DFT results

r2SCAN+U run on Sr8ScAl3Ru4O24 (space group Pm-3m) finished: net magnetic moment = 0.00 μB/atom
r2SCAN run on Mg3Co2H12 (space group P-4m2) finished: net magnetic moment = 0.00 μB/atom
r2SCAN+U run on Cu3Co3O8 (space group C2/m) finished: net magnetic moment = 0.00 μB/atom
r2SCAN+rVV10 run on LaHfO2(AsO4) (space group Pbcn) finished: net magnetic moment = 0.00 μB/atom
r2SCAN run on CaNb6Ga (space group Pm-3) finished: net magnetic moment = 0.00 μB/atom
r2SCAN+rVV10 run on CoAu2Te5 (space group P2/m) finished: net magnetic moment = 0.00 μB/atom
PBEsol run on FePd3Si2 (space group P21/m) finished: net magnetic moment = 0.00 μB/atom
r2SCAN+rVV10 run on CoGaNbS4 (space group P2_1/m) finished: net magnetic moment = 0.00 μB/atom
r2SCAN+rVV10 run on Bi3NbO5 (space group P-1) finished: net magnetic moment = 0.00 μB/atom
r2SCAN+rVV10 run on Sc6Zr3Ru4Cd2Zn3 (space group P-3m1) finished: net magnetic moment = 0.00 μB/atom
r2SCAN run on Nb3VBe4B4 (space group P-6m2) finished: net magnetic moment = 0.00 μB/atom
r2SCAN run on Na4Ba8IBr3O24 (space group Pm-3m) finished: net magnetic moment = 0.00 μB/atom